First-principles data

crystal; space group; case; method; result
NbIrZn; Cmcm; -; HSE06 hybrid DFT; density of states within about 0.2 eV of the Fermi energy 0.314 states/eV per atom
Ca2Au; Cmce; +0.5% uniaxial strain along [100]; rMS-RPBEl; density of states within about 0.2 eV of the Fermi energy 0.760 states/eV per atom
TiCuAl; Imma; -; SOGGA; "density of states within about 0.2 eV of the Fermi energy 0.826 states/eV per atom; degree of spin polarisation around EF -16.63 %; largest atomic spin magnetic moment 0.610 μ_B"
Hf2RhZn; Fm-3m; -; BLYP; "density of states within about 0.2 eV of the Fermi energy 0.882 states/eV per atom; average Fermi velocity 3.790 10⁵ m/s"
LaZnSn2Si; I4mm; on the lattice of LaZnAl2Si; HSE06 hybrid DFT; density of states within about 0.2 eV of the Fermi energy 0.342 states/eV per atom
SrPbP; P4/nmm; at 4.5 GPa; r2SCAN meta-GGA; density of states within about 0.2 eV of the Fermi energy 0.238 states/eV per atom
LaRh2Si2N; I4/mmm; -; DFT-LDA; density of states within about 0.2 eV of the Fermi energy 0.379 states/eV per atom
AlZn3; R-3m; +3% biaxial strain in the (0001) plane, other dimensions held; DFT-LDA; "density of states within about 0.2 eV of the Fermi energy 0.294 states/eV per atom; average Fermi velocity 13.96 10⁵ m/s"
Mg3Zn2Cu; Cmmm; on the lattice of Mg3Au2Cu; v2-sregTM; density of states within about 0.2 eV of the Fermi energy 0.298 states/eV per atom
Ni6InSb; P-6m2; -; MS2; density of states within about 0.2 eV of the Fermi energy 0.742 states/eV per atom
MgZrCo; Cmcm; -; r2SCAN meta-GGA; density of states within about 0.2 eV of the Fermi energy 0.621 states/eV per atom
V3MoSi2; Fmm2; -; DFT (PBEsol); "density of states within about 0.2 eV of the Fermi energy 1.059 states/eV per atom; Hill-averaged shear modulus GH 111.4 GPa; E_Hill 285.1 GPa; Drude plasma energy ħω_p averaged over directions 3.612 eV; direction-averaged resistivity scaling figure of merit (ρ0λ) 9.961 10⁻¹⁶ Ω m²; Hill-averaged Poisson ratio 0.279"
Ca2Mg3Cu; R-3m; -; HSE06 hybrid DFT; density of states within about 0.2 eV of the Fermi energy 0.601 states/eV per atom
WTi2S5Te; P3m1; on the lattice of WMo2S5Te; rVV10; "density of states within about 0.2 eV of the Fermi energy 0.552 states/eV per atom; degree of spin polarisation around EF 30.15 %; largest atomic spin magnetic moment 0.372 μ_B"
Y3Ni2Ag; P4/mmm; -; HSE06 hybrid DFT; "density of states within about 0.2 eV of the Fermi energy 0.534 states/eV per atom; Hill-averaged shear modulus GH 36.01 GPa; E_Hill 93.65 GPa; elastic tensor component C11 149.1 GPa; elastic tensor component C12 36.60 GPa; elastic tensor component C13 50.04 GPa"
Ge3Si2C; P3m1; +2.4% biaxial strain in the (11-20) plane; DFT-LDA; "density of states within about 0.2 eV of the Fermi energy 0.106 states/eV per atom; energy difference ΔE with respect to the unstrained lattice 13.15 meV atom⁻¹; average of the two in-plane principal stresses (tension taken as positive) 4.714 GPa"